{"compound": "monoclinic TiSiTa2C4", "space_group": "P2/m", "method": "DFT-r2SCAN", "phonon-limited resistivity at 300 K [μΩ cm]": 24.6}
{"compound": "tetragonal Zr2NiAl8", "space_group": "P4/mmm", "method": "DFT-r2SCAN", "phonon-limited resistivity at 300 K [μΩ cm]": 24.7}
{"compound": "MgZrCuAg", "space_group": "F-43m", "system": "on the lattice of MgZrAuAg", "method": "DFT-PBEsol", "phonon-limited resistivity at 300 K [μΩ cm]": 23.3}
{"compound": "hexagonal YNi2Al", "space_group": "P6_3/mmc", "system": "on the lattice of ScNi2Al", "method": "DFT-PBEsol", "phonon-limited resistivity at 300 K [μΩ cm]": 15.6}
{"compound": "tetragonal Mo2H", "space_group": "I4_1/amd", "method": "DFT-PBEsol", "remark": "doubtful", "phonon-limited resistivity at 300 K [μΩ cm]": 86.5}
{"compound": "tetragonal LaAgSi", "space_group": "I-4m2", "method": "DFT-PBEsol", "phonon-limited resistivity at 300 K [μΩ cm]": 101.9}
{"compound": "tetragonal HfTiN2", "space_group": "I4_1/amd", "method": "DFT-PBEsol", "phonon-limited resistivity at 300 K [μΩ cm]": 20.6}
{"compound": "trigonal Ti3TaGe2", "space_group": "P-3m1", "method": "DFT-PBEsol", "phonon-limited resistivity at 300 K [μΩ cm]": 46.7}
{"compound": "orthorhombic Pt3In4", "space_group": "Cmmm", "method": "DFT-PBEsol", "phonon-limited resistivity at 300 K [μΩ cm]": 15.8}
{"compound": "Ru2Si", "space_group": "Fm-3m", "method": "DFT-PBEsol", "phonon-limited resistivity at 300 K [μΩ cm]": 20.2}
{"compound": "tetragonal Mg3Cu2In", "space_group": "P4/mmm", "system": "on the lattice of Mg3Pd2In", "method": "DFT-PBEsol", "phonon-limited resistivity at 300 K [μΩ cm]": 6.2}
{"compound": "hexagonal La3NiAl5", "space_group": "P-62m", "method": "DFT-r2SCAN", "phonon-limited resistivity at 300 K [μΩ cm]": 94.9}
{"compound": "tetragonal SrZnPdGe2", "space_group": "I-4m2", "system": "on the lattice of SrMgPdGe2", "method": "DFT-r2SCAN", "phonon-limited resistivity at 300 K [μΩ cm]": 27.5}
{"compound": "VIr3", "space_group": "Pm-3m", "system": "on the lattice of TiIr3", "method": "DFT-PBEsol", "phonon-limited resistivity at 300 K [μΩ cm]": 13.4}
{"compound": "tetragonal tricopper silicide", "space_group": "I4/mmm", "method": "DFT-r2SCAN", "phonon-limited resistivity at 300 K [μΩ cm]": 5.8, "expt.": "Cu3Si (phase not stated): resistivity 53 μΩ cm (film, 293 K)"}
{"compound": "tetragonal SrRuIrAs2", "space_group": "I-4m2", "method": "DFT-r2SCAN", "phonon-limited resistivity at 300 K [μΩ cm]": 51.6}
{"compound": "Hf4AsGaN2", "space_group": "P-6m2", "system": "on the lattice of Hf4AuGaN2", "method": "DFT-r2SCAN", "phonon-limited resistivity at 300 K [μΩ cm]": 48.6}
{"compound": "Rh2PdGa", "space_group": "I4/mmm", "method": "DFT-r2SCAN", "phonon-limited resistivity at 300 K [μΩ cm]": 53.2}
{"compound": "Ti2NbAlC2", "space_group": "P63mc", "method": "DFT-PBEsol", "phonon-limited resistivity at 300 K [μΩ cm]": 34.6}
{"compound": "rhombohedral Ga2Al3", "space_group": "R-3m", "method": "DFT-r2SCAN", "phonon-limited resistivity at 300 K [μΩ cm]": 5.1}
{"compound": "tetragonal Sc4CNO2", "space_group": "I4/mmm", "method": "DFT-PBEsol", "phonon-limited resistivity at 300 K [μΩ cm]": 14.8}
{"compound": "tetragonal ZrNbZn6", "space_group": "P4/mmm", "method": "DFT-PBEsol", "phonon-limited resistivity at 300 K [μΩ cm]": 26.9}
{"compound": "tetragonal Sr4ZnAl", "space_group": "P4/mmm", "method": "DFT-PBEsol", "phonon-limited resistivity at 300 K [μΩ cm]": 36.1}
{"compound": "tetragonal Ni4AgAl5", "space_group": "P4/mmm", "method": "DFT-r2SCAN", "phonon-limited resistivity at 300 K [μΩ cm]": 7.3}
{"compound": "hexagonal Zr3Cu2AuAl3", "space_group": "P-62m", "method": "DFT-PBEsol", "remark": "doubtful", "phonon-limited resistivity at 300 K [μΩ cm]": 122.3}
{"compound": "TiWCu", "space_group": "P4/nmm", "system": "+3.6% biaxial strain in the (110) plane", "method": "DFT-r2SCAN", "phonon-limited resistivity at 300 K [μΩ cm]": 19.0}